At the r2SCAN meta-GGA level, BeAlB3O7 [#215] shows a mean linear thermal expansion at 300 K in the full quasi-harmonic approximation by r2SCAN of 3.6 10⁻⁶/K, a share of the positive part of the expansion at 300 K that modes with a negative Grüneisen parameter cancel, by r2SCAN of 0.00 % and a ratio of the lattice thermal conductivity to the linear expansion at 300 K in r2SCAN of 16.07 MW/m.